Simulation summary

Compound  Case  Theory  Remark  Vertical ionization energy [eV]  AIE [eV]
gaseous BF(NH3)  name: amminefluoroboron  r²SCAN-D4//ωB97X-D3(BJ)  not checked against measurements  9.06  6.73